Simulation summary

formula & symmetry & system & experiment & functional & result \\
\hline
Sc3Cu2Zn & P4/mmm & - & - & MACE-MPA-0 (machine-learned potential) & min. optical phonon freq. at Γ (imag. as negative) 90.17 1/cm \\
CaF2-type NiSi2 & - & +2% (001) biaxial strain, out-of-plane dimension fixed & unstrained NiSi2 (Fm-3m): resistivity 50 μΩ cm (approximate value, silicide formed at 750 C) & GGA-PBEsol & intrinsic resistivity at 300 K 11 micro-ohm cm \\